First-principles data

CH3NCH2 adsorbed on Si/Ti-terminated Ti5Si3(0001) / detailed balance with unit sticking on RPBE//rev-vdW-DF2 (remark: the same calculation in rev-vdW-DF2 missed its lab check on binding energies; its magnetic state may differ from rev-vdW-DF2's; the program warned about an electronic state) / log10 of the desorption rate constant in s⁻¹ (200 °C): 1.5 / log10 of the desorption rate constant in s⁻¹ (300 °C): 4.4 / log10 of the desorption rate constant in s⁻¹ (400 °C): 6.4
aqueous cleavage of the Sn-O bond of Sn(CH3)(OH)2-OSn(OH)2CH3 (a cluster model of a tin-oxo resist) by HF2⁻, 1 M etchant, 3 extra explicit solvent waters, competing path to the lowest found, bond from metal to incoming group forms first / r2SCAN-D4/SMD//B3LYP-D4 (remark: this method missed its lab check; the metal has fewer neighbors than in many solids, so may react far more easily than its film; the metal may hold too few waters; ωB97M-V's barriers on metals are below measured ones; forms with a further bridge, which can be much lower, were left out) / Gibbs energy barrier at 25 °C (largest rise from the reactants or any minimum reached first): 32.7 kJ/mol
bare C54-TiSi2(001), reaction RuCpEt(CO)2 → Ru(C5H5)Et(CO)* + CO* (RuCpEt(CO)2 = dicarbonyl(cyclopentadienyl)(ethyl)ruthenium), 1.57 nm² cell / r2SCAN+rVV10 (remark: this method missed its lab check on barriers; a higher saddle may lie on the way; other bonds change too; the slab has a lower form) / transition-state energy (relative to the separated reactants): -2.67 eV
β-ZrF4 (-111) facet, reaction Zr* + F* + SiBr4(g) → ZrBr* + SiFBr3(g) at a top Zr atom (originally bonded to 6 F), 1.80 nm² surface cell / r2SCAN+rVV10 (remark: not checked against measurements) / reaction energy of the ligand's uptake: -0.28 eV
gas-phase protolysis Pt(MeCp)(CH3)3 + HCOOH → Pt(HCOO)(MeCp)(CH3)2 + CH4 / transition-state theory with Eckart tunneling on r2SCAN-D4//ωB97X-D3(BJ) (remark: the same calculation in ωB97M-V missed its lab check on rates) / log10 of the rate constant in cm³ molecule⁻¹ s⁻¹ (100 °C, high-pressure limit): -34.0 / log10 of the rate constant in cm³ molecule⁻¹ s⁻¹ (200 °C, high-pressure limit): -30.1 / log10 of the rate constant in cm³ molecule⁻¹ s⁻¹ (300 °C, high-pressure limit): -27.5 / log10 of the rate constant in cm³ molecule⁻¹ s⁻¹ (400 °C, high-pressure limit): -25.6
gas-phase silylation reaction Nb(CH3O)5 + SiH4 → Nb(CH3O)4(SiH3) + CH3OH / PBE0-D3(BJ)//ωB97X-D3(BJ) (remark: not checked against measurements) / reaction enthalpy at 298 K: 100.9 kJ/mol
gas-phase reaction Nb(NtBu)(OMe)3 → Nb(NtBu)(OMe)2 + OMe / PBE0-D3(BJ) (remark: not checked against measurements) / bond dissociation enthalpy at 298 K: 425.7 kJ/mol / reaction entropy at 298 K and 1 bar: 196 J/(mol K)
Si3Ge (P-4m2) with P on 2.08% of the Ge sites (2.5×10²⁰ cm⁻³), ordered alloy, periodic array of neutral dopants, at the undoped r2SCAN lattice, no spin-orbit coupling / LAK on r2SCAN geometries (remark: the same calculation in HSE06 missed its lab check; the sampled k-points may miss some valleys) / optical effective mass (undoped host with as many electrons in jellium): 0.450 m_e / unscreened plasma energy (undoped host with as many electrons in jellium): 0.877 eV
Cu (Fm-3m), adsorbed atomic F on the (100) surface, unreconstructed, with the step along [011], on the vicinal (9 -1 1) surface with terraces 11.4 Å wide, one F per 7.6 Å of step, with F at the step, bonded to 1 Cu of the step's edge / DFT (PBEsol) / height above the unrelaxed step edge: 1.53 Å / offset from the unrelaxed step edge towards the lower terrace: 0.89 Å / shortest F-Cu distance: 1.80 Å
elementary step H2* → 2H* on Mo(110) with a F precoverage of 10.7 × 10¹⁴ atoms/cm², surface cell area 1.12 nm² / harmonic transition-state theory on RPBE//rev-vdW-DF2 (remark: an adsorbed state may be short-lived; the layer has a lower arrangement that the search missed) / log10 of the forward rate constant in s⁻¹ (200 °C): 9.7 / log10 of the forward rate constant in s⁻¹ (300 °C): 10.3 / log10 of the forward rate constant in s⁻¹ (400 °C): 10.7
elementary step CH2CHC* → CHCHC* + H* on the Si-terminated (011) surface of IrSi (axes b < a < c) / rev-vdW-DF2 (remark: not checked against measurements) / reaction energy (each species adsorbed separately): 0.21 eV
reaction chain-C6* → CCCCC* + C* on Ni-terminated δ-Ni2Si(100) (axes b < a < c), chain-C6: a chain of bare carbon atoms / r2SCAN+rVV10//rev-vdW-DF2 (remark: the same calculation in rev-vdW-DF2 missed its lab check; the barrier may be too low, as DFT didn't follow the whole path) / activation barrier from the adsorbed reactant: 1.56 eV
NbOI2-type NbOCl2 monolayer, at +2% strain along the metal-oxygen chain axis with the other axis held, in a form with no polar shift, on the polar form's lattice / HSE06 on r2SCAN+rVV10 geometries (remark: not checked against measurements) / energy relative to the polar form: 245.09 meV per 8-atom cell
an N vacancy near the interface of Si3N4 on the polar faces of Al0.25Ga0.75N, 1.2 Å into the amorphous Si3N4 from interface 1, the metal face, (0001), of Al0.25Ga0.75N against Si3N4, total charge +2, reaction: H in the N vacancy → the vacancy + H on a nearby anion / HISS (remark: one path at one site in one model; a higher saddle may be missing; more than one step, with one saddle converged; the products have a lower arrangement; not checked against measurements) / reverse barrier: 2.42 eV
gas-phase abstraction Ir(MeCp)(chd) + OH → Ir(cyclo[CH2CHCHCHCHCH])(MeCp) + H2O, chd: 1,3-cyclohexadiene / PW6B95-D3(BJ)//ωB97X-D3(BJ) (remark: the same calculation in ωB97M-V missed its lab check on transition metals' reaction enthalpies) / reaction enthalpy at 298 K: -120.5 kJ/mol
one Ru atom on suspended single-layer 1H-WSe2 with a vacancy cluster of one W plus three nearest-neighbour Se atoms, cut from the top face / HSE06+rVV10 on r2SCAN+rVV10 geometries (remark: not checked against measurements; assumes that the spin changes freely; leaving the opening costs more) / barrier to pass through the sheet from where it lands (from above): 0.92 eV / barrier to pass through the sheet from where it lands (from below): 0.92 eV
fluorinated bixbyite Y2O3(111), with 3.1 F per nm², reaction Y* + 3 F* + 3 Hacac(g) → Y vacancy + Y(acac)3(g) + 3 HF(g) at a top Y atom (originally bonded to 3 O and 3 F), 1.94 nm² cell / rev-vdW-DF2//r2SCAN+rVV10 (remark: r2SCAN+rVV10 missed its lab check on which materials etch) / overall reaction energy per atom removed: 6.74 eV
CH2CCH2 adsorbed on Si-terminated tetragonal WSi2(112) / RPBE//rev-vdW-DF2 (remark: the same calculation in rev-vdW-DF2 missed its lab check) / adsorption energy (negative if bound): -1.27 eV / formation energy (against CH4(g) and H2(g)): 3.58 eV
W-site Ru in amorphous W4N, averaged over sites / PBEsol on r2SCAN geometries (remark: not checked against measurements; a learned potential made the glass; sites were chosen for an easy hop of the host's atom) / binding energy to a neighbouring W vacancy (positive if they attract): -0.10 eV / barrier to hop into a neighbouring W vacancy: 0.69 eV / activation energy of the vacancy hop relative to W's own (barrier difference less binding): 0.12 eV
a-GaZnO (Ga:Zn = 1:5), Zn atom (bonded to 5 O; 3.62 Å from the defect) at an O vacancy holding one H (charge -1; as H on metal; the missing O was bonded to 4 Zn; nearest metals Zn at 1.7 Å, Zn at 2.1 Å, Zn at 2.2 Å, Zn at 2.7 Å and Ga at 3.1 Å) / r2SCAN meta-GGA (remark: such values missed their lab check; a learned potential made the glass; it may ionize in a larger cell; metals trap two of the electrons, and in HSE06 such forms are almost never as stable as charge +1; the sign means little, as η is near 1) / quadrupole coupling C_Q of ⁶⁷Zn: 20.9 MHz / field-gradient asymmetry η: 0.91
gas-phase ion-pair formation e⁻ + Ru(allyl)Br(CO)3 → Ru(allyl)(CO)3⁺ + Br⁻ + e⁻ / r2SCAN-D4//ωB97X-D3(BJ) (remark: not checked against measurements) / thermochemical threshold energy at 0 K: 6.54 eV
(0001) face of 4H-SiC with a single hydrogen atom on every outermost silicon, aniline adsorbed, 0.98 nm² supercell / transition-state theory on optB88-vdW//r2SCAN+rVV10 (remark: not checked against measurements; on the hexagonally stacked one of this polytype's two terraces) / Arrhenius activation energy of molecular desorption (250 °C): 0.46 eV / log10 of the rate constant of molecular desorption in s⁻¹ (150 °C): 10.8 / log10 of the rate constant of molecular desorption in s⁻¹ (250 °C): 11.9 / log10 of the rate constant of molecular desorption in s⁻¹ (350 °C): 12.6 / log10 of the rate constant of molecular desorption in s⁻¹ (450 °C): 13.1
adsorbate-free GaN(10-10) with one In incorporated in the top layer at the closest like site not bonded to the reaction center, reaction Ga(CH3)3(g) → Ga(CH3)2* + CH3* (dissociative adsorption; Ga(CH3)2 goes to the N atom and CH3 to the Ga atom) at two bonded surface atoms (bare Ga and bare N), 1.32 nm² surface cell / RPBE//r2SCAN+rVV10 (remark: r2SCAN+rVV10 missed its lab check on barriers) / activation barrier (from the adsorbed state): 0.01 eV / transition-state energy (relative to the separated reactants): -0.21 eV / reverse barrier: 0.90 eV
gaseous TiCl4(NCMe), name: (acetonitrile)tetrachlorotitanium / PBE0-D3(BJ)//ωB97X-D3(BJ) (remark: not checked against measurements) / vertical ionization energy: 10.21 eV / adiabatic ionization energy: 9.32 eV / vertical electron affinity: 1.90 eV / adiabatic electron affinity (the anion is in loosely held pieces): 2.90 eV / anion vertical detachment energy (the anion is in loosely held pieces): 3.68 eV